DFT results

Ti2ZrRuN4 (space group #187) (under 9 GPa) was studied in WC, where its density of electronic states g(E) within roughly 0.2 eV on either side of the Fermi level equals 0.647 states/eV per atom.